hexagonal AuZn$_2$Ge [P6$_3$/mmc] by SevenNet-l3i5 (machine-learned potential) (remark: without LO-TO splitting) -> highest-frequency Γ mode without LO–TO splitting 163 cm⁻¹
cubic K$_2$SrOsO$_6$ [Fm$\bar{3}$m] by r2SCAN (remark: without LO-TO splitting) -> highest-frequency Γ mode without LO–TO splitting 856 cm⁻¹
rhombohedral Hg$_2$Zn$_3$S$_2$Te$_3$ [R3m] by PET-OMat-S (machine-learned potential) (remark: without LO-TO splitting) -> highest-frequency Γ mode without LO–TO splitting 299 cm⁻¹
monoclinic Sr$_2$In$_2$O$_2$Te$_3$ [C2/m] by SevenNet-l3i5 (machine-learned potential) (remark: without LO-TO splitting) -> highest-frequency Γ mode without LO–TO splitting 474 cm⁻¹
rhombohedral Mg$_2$Zn$_3$S$_4$Te [R3m] by r2SCAN (remark: without LO-TO splitting) -> highest-frequency Γ mode without LO–TO splitting 402 cm⁻¹
monoclinic YScAg$_4$ [C2/m] by SevenNet-0 (machine-learned potential) (remark: without LO-TO splitting) -> highest-frequency Γ mode without LO–TO splitting 210 cm⁻¹
cubic Sr$_3$NF$_3$ [Pm$\bar{3}$m] by PET-MAD-S 1.6 (machine-learned potential) (remark: without LO-TO splitting) -> highest-frequency Γ mode without LO–TO splitting 297 cm⁻¹
tetragonal LaRhGa$_3$ [I4mm], in the LaRhSi$_3$ lattice by PET-OMAD-S (machine-learned potential) (remark: without LO-TO splitting) -> highest-frequency Γ mode without LO–TO splitting 305 cm⁻¹
tetragonal Be$_2$SnSiP$_4$ [I$\bar{4}$] by MACE-MPA-0 (machine-learned potential) (remark: without LO-TO splitting) -> highest-frequency Γ mode without LO–TO splitting 547 cm⁻¹
A15 V$_3$Ir, ε$_{biax}$ = +1.2% in the (111) plane by HSE06 (remark: without LO-TO splitting) -> highest-frequency Γ mode without LO–TO splitting 321 cm⁻¹
ZrSe [P4/nmm] by PBEsol (remark: without LO-TO splitting) -> highest-frequency Γ mode without LO–TO splitting 219 cm⁻¹
tetragonal HfRh$_2$Ni [P4/mmm] by HSE06 (remark: without LO-TO splitting) -> highest-frequency Γ mode without LO–TO splitting 236 cm⁻¹
orthorhombic vanadium disilicide (VSi$_2$) [Fddd], (100) biaxial strain, ε$_∥$ = -1.5%, ε$_⊥$ = 0 by PBEsol (remark: without LO-TO splitting) -> highest-frequency Γ mode without LO–TO splitting 506 cm⁻¹
rhombohedral sodium hexafluoroarsenate(V) (NaAsF$_6$) [R$\bar{3}$] by PET-OMAD-S+D3(BJ) (machine-learned potential) (remark: without LO-TO splitting) -> highest-frequency Γ mode without LO–TO splitting 676 cm⁻¹
rhombohedral PbZn$_4$S$_4$Te [R3m], in the CdZn$_4$S$_4$Te lattice by PET-MAD-S 1.6 (machine-learned potential) (remark: without LO-TO splitting) -> highest-frequency Γ mode without LO–TO splitting 365 cm⁻¹
tetragonal LaTaAsO [P4/nmm], in the LaTaPO lattice by PBEsol (remark: without LO-TO splitting) -> highest-frequency Γ mode without LO–TO splitting 456 cm⁻¹